Simulation summary

RaCaF4 [#36], (010) slab by r²SCAN+rVV10 -> ionization potential 7.82 eV
Au3Al [#59] by r2SCAN -> root-mean-square Fermi velocity 11.82 10⁵ m/s, plasma frequency along a 8.55 eV, plasma frequency along b 7.35 eV, plasma frequency along c 6.54 eV
Ta3B2 [#127] by r²SCAN, from the optical spectrum -> plasma energy of the free electrons 4.75 eV
Ca3CdO4 [#65] by AMSET without the carriers' screening of phonons (r²SCAN's bands fitted to HSE06's, with spin-orbit coupling) -> mobility of electrons at 900 K by AMSET 10 cm²/(V s), peak power factor with electrons at 900 K by AMSET 2.1 μW/(cm K²), Seebeck coefficient with 10¹⁹ electrons per cm³ at 900 K by AMSET -288 μV/K, peak figure of merit with electrons at 900 K for an assumed lattice 0.16, mobility of electrons at 900 K by AMSET along the second-best axis 10 cm²/(V s), rate at which polar phonons scatter electrons in the pure crystal at 900 K 421.7 per ps
BaLa2PdO5 [#127] by r2SCAN -> bulk modulus 123 GPa
ZrPd7 [P4/mmm] by r2SCAN -> root-mean-square Fermi velocity 3.24 10⁵ m/s, plasma frequency along a 4.27 eV, plasma frequency along b 4.27 eV, plasma frequency along c 3.32 eV
SrCaGe [#62], temperature: 300, carriers: electrons, doping: 19 by r2SCAN -> longitudinal modulus, as AMSET was given it 68 GPa
double perovskite La2MnTiO6, temperature: 300 by HSE06 (remark: without scattering by spins) -> lattice thermal conductivity in its best direction at 300 K by the Boltzmann equation in HSE06 3.73 W/(m K), mean lattice thermal conductivity with one isotope of each element at 300 K by the Boltzmann equation in HSE06 3.35 W/(m K), lattice thermal conductivity along a at 300 K by the Boltzmann equation in HSE06 3.63 W/(m K), lattice thermal conductivity along b at 300 K by the Boltzmann equation in HSE06 2.75 W/(m K), lattice thermal conductivity along c at 300 K by the Boltzmann equation in HSE06 3.73 W/(m K)
Sc2NiAs [#11], (012) slab by r²SCAN+rVV10 -> surface energy 1.36 J/m2
strontium squarate (SrC4O4) [#140] by r²SCAN+rVV10 -> density 3.02 g/cm³, energy above competing phases 336 meV/atom, cohesive energy 6.20 eV/atom
antiperovskite Co3InN by r2SCAN -> magnetic moment 0.66 μB/atom
ordered BeSnAs1.5P0.5 [#5] by r²SCAN+rVV10 -> formation energy -0.26 eV/atom
Y4IrTe [#62], (201) slab by r2SCAN -> work function 2.94 eV
Cu2BeSiTe4 [#82], temperature: 300 by Boltzmann equation in r²SCAN+rVV10 -> mean lattice thermal conductivity at 300 K by the Boltzmann equation in r2SCAN 12.59 W/(m K), lattice thermal conductivity in its worst direction at 300 K by the Boltzmann equation in r2SCAN 12.20 W/(m K), ratio of the best direction's lattice thermal conductivity to the worst's at 300 K by the Boltzmann equation in r2SCAN 1.05, mean width of the phonons, as a share of their frequency, at 300 K by the Boltzmann equation in r2SCAN 0.90 %, share of the lattice thermal conductivity that is tunnelling between modes at 300 K by the Boltzmann equation in r2SCAN 0.00 %
CsSmCdS3 [#63] by r2SCAN -> volume 29.9 Å³/atom
ScInSe2 [#166] by G0W0 with spin-orbit coupling -> calculated band gap 0.89 eV